Computed values

formula, symmetry, functional, result
Zn2AgTlAs2S6, I222, HSE, calculated VBM–CBM gap 2.36 eV
Zn3Cs2Te4, Ibam, r²SCAN, formation enthalpy -0.87 eV atom⁻¹
NbMoGeSi3, P4mm, "Meep, on r²SCAN", 365 nm extinction ratio as a wire-grid polarizer 55.0 dB; transmission of the wire grid at 365 nm 57 %
ordered Sn0.75Ge0.25S, R3, r²SCANh, volume per atom 24.6 Å³ per atom